DFT results

Calculations on the point defect Vac_O× (next to 6 Mg) in Mg₂ZnO₃ in P3̄m1, No. 164 (+1.2% equibiaxial strain in (0001) ∥ cubic {111}, supercell size: 24 atoms) with GGA-PBEsol yield a calculated highest occupied to lowest unoccupied eigenvalue gap of 1.187 eV. With GGA-PBE, we obtain for the point defect Pb_Sc (site 2 of 2) in GeSc₂Te₄ in I4̄m2, No. 119 (10% Pb substitution) an a-axis lattice constant of 5.959 angstrom, a lattice parameter c of 11.87 angstrom, an average bond length at the dopant site (6 nearest neighbors) of 3.181 angstrom and a relative change in volume per atom of 2.344 %. Calculations on BaSrCuO₃ in Imm2, No. 44 with DFT-LDA yield an enthalpy of formation of -2.3 eV atom⁻¹. With MACE-MPA-0 (machine-learned potential), we obtain for the point defect Y_Au× in half-Heusler YAuSn (24-atom host supercell, chemical potentials taken from the elemental phases) a ΔE_f of 3.7 eV.